Calculated properties

compound & space group & system & method & remark & result \\
\hline
surface reaction CH2CHCCH2_ads → CH2CHCCH_ads + H_ads on single-crystal Rh(211) & - & - & RPBE//rev-vdW-DF2 & - & forward activation barrier from the adsorbed reactant 0.43 eV \\
the gas-phase dissociation CF3SH → CF2SH + F & - & parent molecule: trifluoromethanethiol & B2GP-PLYP-D3(BJ)//ωB97X-D3(BJ) & not checked against measurements & bond dissociation energy D_0 5.06 eV \\
phosphorus-doped oxide (PSG) with 1 P per 8 Si (Si32P4O74 cell) & - & reaction P=O + NH3 → P(NH2)-OH of one molecule with one P=O bond, at one 1.45 Å bond picked for a low transition state and for a low product, with the attacked P bonded to 4 O, and the double bond's O to 1 P & rev-vdW-DF2 on r2SCAN+rVV10 geometries & barely checked against measurements; the glass is a bond-switching model; probably about 0.2 eV too low, to judge by coupled cluster on molecules & transition state energy ETS (referenced to the free gas and pristine glass) 1.21 eV \\
monoclinic hafnia & - & substitutional N on the O site next to substitutional Si on the Hf site, in its lowest form at each charge & DFT-r2SCAN & not checked against measurements & V_rel (q = -1, EF = VBM) 4.0 Å^3; relaxation volume in charge state -1 with the Fermi level at the conduction band minimum 3.1 Å^3; rate of change of the formation energy with equibiaxial tensile strain in (001), charge -1, Fermi level at the top of the valence band 85 meV/%; strain derivative of the defect formation energy under uniaxial tension along [100], charge state -1, Fermi level at the VBM -23 meV/% \\
gaseous WO2(NH2) & - & name: amidodioxotungsten & ωB97X-D3(BJ) & - & W(center)–O(ligand) distance 1.709 angstrom; W–N interatomic distance 1.943 angstrom; N–W–O angle 118 °; bond angle ∠(O–W–O) 116 ° \\
AuAl & P21/m & stoichiometric crystal, cell with β = 92° & RPBE + transition-state theory with r2SCAN vibrations & the same calculation in r2SCAN missed its lab check on diffusion in compounds; a lower path may exist & Arrhenius activation energy at 300 °C of the net-transport (not tracer) diffusivity of whole formula units (across (001)) 1.76 eV; log10 of the net-transport (not tracer) diffusivity of whole formula units in cm²/s at 100 °C (across (001)) -24.1; log10 of the net-transport (not tracer) diffusivity of whole formula units in cm²/s at 300 °C (across (001)) -15.8; log10 of the net-transport (not tracer) diffusivity of whole formula units in cm²/s at 400 °C (across (001)) -13.5 \\
TiO2 (rutile phase, 8-f.u. supercell, 5 Ti replaced with Zr) & - & one quasi-random cell, stress-free, space group Imm2, the ideal rutile cell's axes a ≤ b & PBEsol on r2SCAN+rVV10 geometries & not checked against measurements & average a-axis dynamical effective charge of oxygen -2.80 e; bb component of the Born effective charge tensor averaged over O sites -2.80 e; mean Z*cc(O) -3.38 e \\
Ti(OiPr)4 adsorbed on bare monoclinic ZrO2(-111) & - & coverage 0.56 per nm², reacted: split into TiC9H21O3 (on O and Zr) and C3H7O (on Zr), 1 Ti-O bond opened & HSE06-D3//r2SCAN+rVV10 & not checked against measurements; other products may be lower & energy of reactive adsorption from the gas phase, negative for exothermic adsorption -4.14 eV \\
ruthenium aluminide & Pm-3m, #221 & W on Al's site at the top of the slip by [001] on (110) & DFT-r2SCAN & this method probably overstates the magnetism & Bader charge on W at the site closest to the fault plane 0.79 e; dNN(W), site closest to fault plane 2.464 angstrom; Bader charge of W far from the fault 0.91 e; shortest bond length of W in the bulk-like region away from the fault 2.592 angstrom \\
the gas-phase ion-pair formation e⁻ + AlHF2 → AlHF⁺ + F⁻ + e⁻ & - & - & ωB97M-V//ωB97X-D3(BJ) & not checked against measurements & thermodynamic energy threshold E_thr at 0 K 11.08 eV \\
bare, unpassivated (0001) surface of the α polymorph of Al2O3 & - & surface Al atom (bonded to 3 O and H; 0.2 Å above the adsorbate-free surface's top heavy atom) beside reacted SiHMe3 (split into C2H7Si (on Al and O) and CH3 (on Al)), coverage 0.73 per nm² & PBEsol ΔSCF on r2SCAN+rVV10 geometries & its lab check passed, but had no case like this; its calibration, in a metal, may not carry over; other products may be lower & Al 2p3/2 XPS peak position on a binding-energy scale zeroed at the adsorbate-free surface's vacuum level and calibrated with one measured line 78.59 eV \\
GaN & P63mc & ordered alloy with Al on 1 of 8 Ga sites, wurtzite structure, neutral Ga7AlN8 cell of symmetry P3m1, in shear on (10-10) along [-12-10], other stresses relaxed & RPBE & not checked against measurements; earlier instabilities weren't tested & ideal shear strength (ISS) taken as the first peak in true stress 18.7 GPa; engineering shear strain γ at the ideal shear strength 28 %; relative change in ideal shear strength τ_max vs. the pure host 0.8 % \\
Hf4NiP & P4/mcc, #124 & r2SCAN structure & DFT-r2SCAN & - & mean Fermi velocity vF 3.26 ×10⁵ m/s \\
an isolated pair of neutral Al and Br atoms & - & lowest electronic state found, classical scattering by the repulsive part of the potential, by centre-of-mass energy & scalar-relativistic LDA & not checked against measurements & transport cross section at 100 eV 3.46 Å²; transport cross section at 300 eV 1.95 Å²; transport cross section at 1000 eV 0.971 Å²; transport cross section at 3000 eV 0.445 Å² \\
diamond cubic silicon & - & Au at a substitutional site next to B at a substitutional site, charge +1, spin 1/2, about C3v symmetry, nucleus: Au with 1 B at 2.23 Å and 3 Si at 2.51 Å, part of the defect, 2.23 Å from the atom with the most spin & PBEsol on HSE06 geometries & transition-metal guests' couplings missed their lab check; sensitive to the k-mesh & ¹⁹⁷Au Fermi contact term a_iso 73.0 MHz; dipolar part T of the ¹⁹⁷Au hyperfine coupling (A∥ = a_iso + 2T) 12.4 MHz \\
amorphous In-Ga-Zn-O (In:Ga:Zn = 1:1:2) & - & Zn atom (bonded to 4 O; 3.15 Å from the defect) at an O vacancy (charge 0; the missing O was bonded to 2 Ga and 1 Zn; nearest metals Ga at 1.6 Å, Ga at 1.6 Å, Zn at 2.4 Å, Zn at 3.2 Å and Zn at 3.6 Å) & LAK on r2SCAN geometries & such values missed their lab check; a learned potential made the glass & ⁶⁷Zn quadrupolar coupling constant C_Q -16.2 MHz \\